Simulation summary

Compound & System & Method & E(interstitial in GaSb bulk) − E(main interface site) [eV] & Energy difference, interfacial interstitial minus principal interface site [eV] & E(interstitial in InAs bulk) − E(main interface site) [eV] \\
\hline
Cu as an interstitial at the interface of InAs on GaSb(001) & 1.33×10¹⁴ per cm² & r²SCAN & 0.12 & 0.00 & -0.01 \\